Computed values

HSE06 run on LiTaO3 (lithium tantalate) (No. 99) finished: theoretical band gap = 3.82 eV; vs lab value: LiTaO3 (R3c): band gap = 4.7 eV
r²SCAN run on Sc2Zn6Ge3 (P-62m) finished: states at the Fermi level = 0.18 per eV per atom
r2SCAN+rVV10 run on La6Bi3TeSe2 (No. 12) finished: volume = 33.1 Å³ per atom
r2SCAN+U+rVV10 run on Fr2MnCl5 (No. 107) finished: magnetisation = 0.17 T